DFT results

[HSE06 hybrid DFT] Si monovacancy in the vicinity of the Si0.75Ge0.25(110)/SiO2 interface with Si0.75Ge0.25 biaxially strained to the Si lattice parameter, 4.7 Å into the Si0.75Ge0.25 from interface 1, at a site bonded to 1 Ge + 3 Si (remark: one site in one model; this method missed its lab check): vertical charge transition level above the Si0.75Ge0.25 VBM (charge 0 → -1) = 0.85 eV, reorganisation energy released in charge state -1 after vertical charge transition from 0 = 0.21 eV, vertical charge transition level above the Si0.75Ge0.25 VBM (charge -1 → 0) = 0.40 eV, reorganisation energy released in charge state 0 after vertical charge transition from -1 = 0.23 eV, configuration-coordinate difference ΔQ between the 0 and -1 charge states = 4.1 amu^½ Å
[HSE06 hybrid DFT] interstitial H near the interface of pseudomorphic Si on Si0.75Ge0.25(001), 4.1 Å into the Si from interface 1, bonded to 2 Si at charge +1, bonded to 1 Si at charge -1 (remark: one site in one model; a metastable level; this method missed its lab check; includes rebonding): vertical charge transition level above the Si0.75Ge0.25 VBM (charge -1 → 0) = 0.11 eV, reorganisation energy released in charge state 0 after vertical charge transition from -1 = 0.37 eV, configuration-coordinate difference ΔQ between the 0 and -1 charge states = 5.1 amu^½ Å
[HSE06 hybrid DFT] Ge vacancy near the interface of HfO2/SiO2 on Si0.75Ge0.25(001) strained in-plane to Si, 3.1 Å into the Si0.75Ge0.25 from interface 4, the lower (001) face of Si0.75Ge0.25 against SiO2, at a site bonded to 2 Ge + 2 Si (remark: one site in one model; one charge is only metastable; not converged with the cell's size; this method missed its lab check; includes rebonding): vertical charge transition level above the Si0.75Ge0.25 VBM (charge +2 → +1) = 0.04 eV, reorganisation energy released in charge state +1 after vertical charge transition from +2 = 0.25 eV, configuration-coordinate difference ΔQ between the +2 and +1 charge states = 7.4 amu^½ Å